Calculated properties

Calculations on an O atom (bonded to 2 In and 2 Zn; 3.01 Å from the defect) at interstitial H (charge -1; as H on metal; nearest metals Zn at 1.7 Å, In at 2.0 Å, Zn at 2.4 Å, Ga at 3.2 Å and In at 3.2 Å) in amorphous indium gallium zinc oxide with an atomic ratio of In:Ga:Zn = 4:2:3 with HSE06 on r2SCAN geometries (remark: such values missed their lab check; a learned potential made the glass; usually not the lowest form at this charge) yield a NQCC C_Q for ¹⁷O of -0.55 MHz.
Calculations on an ordered monolayer of the silanetriol C11H26O3Si (O-H* + R-Si(OH)3 → O-Si(OH)2R* + H2O, R = undecyl) on hydroxylated α-Al₂O₃(0001) (15.3 bridging OH/nm²) (3.41 molecules/nm², 2 per cell) with BEEF-vdW on rev-vdW-DF2 geometries (remark: this kind of calculation missed its lab check; such changes were mostly too negative; the silanes aren't cross-linked) yield a change in work function after coating, taken as the vacuum-level step with band bending neglected of 1.50 eV.
Calculations on one Zn atom on substrate-free monolayer 1H-TaS₂ with one vacant Ta site with r2SCAN+rVV10 on rev-vdW-DF2 geometries (remark: not checked against measurements; a trap on the path costs more to leave; leaving the opening costs more; noisy, as this method makes the sheet falsely magnetic) yield an out-of-plane migration barrier through the layer from the landing site of 0.19 eV.
With harmonic transition-state theory on r2SCAN+rVV10//rev-vdW-DF2, we obtain for Br₂* ⟶ 2 Br* on TaSi₂(101̄2) with Si termination (remark: the same calculation in rev-vdW-DF2 missed its lab check on barriers; the saddle is mainly another motion than the bond's breaking; a reactant or product has no intact minimum) a log₁₀(k_−1/s⁻¹), reverse step, per site with θ = 1 for each reacting adsorbate, T = 300 °C of -17.1.
With LAK ΔSCF on r2SCAN geometries, we obtain for a Zn atom (neighbours O at 1.91, 1.98, 1.98 and 1.99 Å; nearest metal In at 2.86 Å) in amorphous indium gallium zinc oxide with an atomic ratio of In:Ga:Zn = 5:1:3 (pristine structure from quench run 1) (remark: not checked against measurements; a learned potential made the glass) a Zn 2p XPS binding energy shift vs. the mean over Zn atoms in the defect-free film of -0.39 eV.
Calculations on the reaction [CH3O]* + Hf(NMe2)4 → NMe2* + [CH3O]Hf(NMe2)3 (Hf(NMe2)4 = tetrakis(dimethylamido)hafnium) at a full inhibitor layer of trimethoxy(propyl)silane (bound by Si(nPr)(OMe)3 → SiC5H13O2* + CH3O*; 1.7 per nm²) on clean TiN (100) facet (supercell area of 1.78 nm²) with rev-vdW-DF2//r2SCAN+rVV10 (remark: not checked against measurements; an unconfirmed saddle) yield a transition-state energy relative to the separated reactants of 0.68 eV.
Calculations on N₂H₄ adsorbed on O-precovered Mo(110) with 6.2 O atoms per nm² (A = 1.12 nm²) with rev-vdW-DF2 yield a closest N(ads)–Mo(surf) contact of 2.31 angstrom, a r(N–H) within the adsorbate of 1.03 angstrom and a r(N–N) within the adsorbate of 1.47 angstrom.
Calculations on the unimolecular decomposition of AsFBr₂(g) to AsFBr(g) and Br(g) with ωB97M-V//ωB97X-D3(BJ) (remark: not checked against measurements) yield a bond dissociation energy at 0 K of 2.60 eV.
With B2GP-PLYP-D3(BJ)//ωB97X-D3(BJ), we obtain for the gas-phase ion-pair formation e⁻ + GeH3(SiMe3) → GeH2(SiMe3)⁺ + H⁻ + e⁻ (remark: not checked against measurements) an Eth (thermochemical, 0 K) of 9.72 eV.
Calculations on interstitial Si in alpha-quartz SiO2 (P3221) (net spin 0 μB at charge +2 and 1 μB at charge +1, in a metastable form at charge +1) with HISS (remark: other motions may carry the capture; one vibration describes it poorly; such barriers missed their lab check, and real ones can be far lower) yield an Eb (Marcus), hole capture, q = +1 of 2.10 eV.
Calculations on an O atom (bonded to 2 In and 1 Ga at 1.83 to 2.21 Å) in InGaZnO₄ (amorphous, low density, 5.24 g/cm³) (pristine structure from quench run 7) with HSE06 on r2SCAN geometries (remark: such values missed their lab check; a learned potential made the glass) yield a NQCC C_Q for ¹⁷O of 5.88 MHz.
With a mean-field microkinetic model on rev-vdW-DF2 (worse than guessing on published processes), we obtain for Ir thermal ALD process Ir(CH₂CHCH₂)₃/O₃/H₂ on Ir(211) (doses: 10 Pa for 2 s then 100 Pa for 10 s then 100 Pa for 10 s, with 5 s purges) (remark: this model missed its lab check; every site acts as a step edge in the model; the precursor already loosens a ligand as it lands; the model has no sink for the precursor's carbon, so any that stays limits growth; unlimited, CVD-like growth from an endless supply of gas, with solid C favoured; the outcome rests on a by-product's vapour pressure, which is very unsure) a net number of Ir atoms deposited per unit area per cycle at 400 °C of 60 atoms/nm².